formula, symmetry, case, theory, remark, result
Ag2CuIn, P3m1, +2.25% shear strain between [11-20] and [0001], PBE, -, density of states within about 0.2 eV of the Fermi level 0.292 states/eV per atom; mean Fermi velocity 10.28 10⁵ m/s
Ti₆BSi₂, "P-62m, No. 189", under biaxial strain of +3% in the (0001) plane, PBEsol, -, density of states within about 0.2 eV of the Fermi level 0.634 states/eV per atom
corundum-type Ti2O3, R-3c, -0.5% biaxial strain in the (10-10) plane, r²SCAN, doubtful, density of states within about 0.2 eV of the Fermi level 0.342 states/eV per atom
Ni₃Pd, "Pmmn, No. 59", FM, r²SCAN, -, density of states within about 0.2 eV of the Fermi level 1.225 states/eV per atom; spin polarisation near the Fermi level -76.92 %; largest spin moment on one atom 0.838 μB
rocksalt InAs, "Fm-3m, No. 225", -, LDA, -, density of states within about 0.2 eV of the Fermi level 0.551 states/eV per atom; mean Fermi velocity 8.732 10⁵ m/s
WPI, "P-6m2, No. 187", -, LAK, -, density of states within about 0.2 eV of the Fermi level 0.517 states/eV per atom
rutile-type TaO₂, -, -, r²SCAN, -, density of states within about 0.2 eV of the Fermi level 0.383 states/eV per atom
Cu₂NF, "P-4m2, No. 115", under uniaxial strain of +2.4% in the [110] direction, LDA, -, density of states within about 0.2 eV of the Fermi level 0.330 states/eV per atom; mean Fermi velocity 3.495 10⁵ m/s
NbSnS2Se2, P3m1, -, r²SCAN, -, density of states within about 0.2 eV of the Fermi level 0.544 states/eV per atom
KNi₂Se₂, "I4/mmm, No. 139", under biaxial strain of +1% in the (001) plane, PBEsol, -, "density of states within about 0.2 eV of the Fermi level 1.073 states/eV per atom; energy relative to the unstrained cell 0.826 meV/atom; mean in-plane stress, positive in tension 0.680 GPa"
Hg4S2SeTe, Pmmm, -, PBEsol, doubtful, density of states within about 0.2 eV of the Fermi level 0.433 states/eV per atom
HfNb3Si3Ge, Pm, +1% uniaxial strain along [010], PBEsol, -, "density of states within about 0.2 eV of the Fermi level 0.555 states/eV per atom; energy relative to the unstrained cell 0.872 meV/atom; uniaxial stress, positive in tension 1.642 GPa"
PtFe2, P-3m1, -, AM05, -, density of states within about 0.2 eV of the Fermi level 1.138 states/eV per atom; mean Fermi velocity 2.706 10⁵ m/s; spin polarisation near the Fermi level -69.52 %; largest spin moment on one atom 2.766 μB
fcc Sn, -, -, revPBE+D3(BJ), -, density of states within about 0.2 eV of the Fermi level 0.513 states/eV per atom; mean Fermi velocity 15.59 10⁵ m/s; elastic constant C11 53.95 GPa; elastic constant C12 54.71 GPa; elastic constant C44 18.34 GPa
Ge, P63/mmc, -, PBEsol, -, density of states within about 0.2 eV of the Fermi level 0.450 states/eV per atom
TaMoS₄, "R3m, No. 160", -, optB88-vdW, -, density of states within about 0.2 eV of the Fermi level 0.403 states/eV per atom
NbPtSSe₃, "P3m1, No. 156", -, PBE+D3(BJ), -, density of states within about 0.2 eV of the Fermi level 0.490 states/eV per atom
Pb₃C₂Ge, "I-4m2, No. 119", -, SCAN, -, density of states within about 0.2 eV of the Fermi level 0.233 states/eV per atom
LiYAgP₂, "Pmmm, No. 47", under uniaxial strain of +1% in the [010] direction, vdW-DF-cx, -, "density of states within about 0.2 eV of the Fermi level 0.433 states/eV per atom; energy relative to the unstrained cell 0.344 meV/atom; uniaxial stress, positive in tension 1.053 GPa"
TaWSSe3, P3m1, -, LDA, -, density of states within about 0.2 eV of the Fermi level 0.448 states/eV per atom
Hg₂AgF₃, "P-3m1, No. 164", -, PBEsol, -, density of states within about 0.2 eV of the Fermi level 0.272 states/eV per atom
Li2TlPb, Fm-3m, -, PBEsol, doubtful, density of states within about 0.2 eV of the Fermi level 0.450 states/eV per atom; mean Fermi velocity 10.48 10⁵ m/s
W2CoPt, Pmm2, at 2 GPa, revTPSS, -, density of states within about 0.2 eV of the Fermi level 0.555 states/eV per atom; mean Fermi velocity 4.567 10⁵ m/s
PbTaO3, Pm-3m, at 20 GPa, optB88-vdW, -, density of states within about 0.2 eV of the Fermi level 0.398 states/eV per atom
AlAg, C2/m, -, r²SCAN, -, density of states within about 0.2 eV of the Fermi level 0.210 states/eV per atom
NiZn, "P4/mmm, No. 123", in the PdZn lattice, MS2, -, density of states within about 0.2 eV of the Fermi level 0.360 states/eV per atom; mean Fermi velocity 6.198 10⁵ m/s; largest spin moment on one atom 0.000 μB
1T'-TaTe₂, "C2/m, No. 12", under uniaxial strain of -1.5% in the [100] direction, PBE, -, density of states within about 0.2 eV of the Fermi level 0.351 states/eV per atom
LaPbAlNbO₆, "F-43m, No. 216", under biaxial strain of +2% in the (111) plane, vdW-DF-cx, -, density of states within about 0.2 eV of the Fermi level 0.483 states/eV per atom
VPd₃Ni₂SiGe₂, "Pm, No. 6", under biaxial strain of +1.2% in the (001) plane, PBEsol, -, "density of states within about 0.2 eV of the Fermi level 0.675 states/eV per atom; spin polarisation near the Fermi level -17.45 %; largest spin moment on one atom 0.974 μB; energy relative to the unstrained cell 1.638 meV/atom; mean in-plane stress, positive in tension 1.528 GPa"
ordered W₀.₂₅Mo₀.₇₅C, "Pmm2, No. 25", -, rSCAN, -, density of states within about 0.2 eV of the Fermi level 0.191 states/eV per atom
Ni4AuCuSn2, Amm2, -, PBEsol, -, density of states within about 0.2 eV of the Fermi level 0.585 states/eV per atom
FeNiB₂, "I-4m2, No. 119", under biaxial strain of -2.4% in the (001) plane, PBE, -, "density of states within about 0.2 eV of the Fermi level 0.571 states/eV per atom; spin polarisation near the Fermi level -21.21 %; largest spin moment on one atom 1.191 μB; energy relative to the unstrained cell 13.39 meV/atom; mean in-plane stress, positive in tension -11.33 GPa"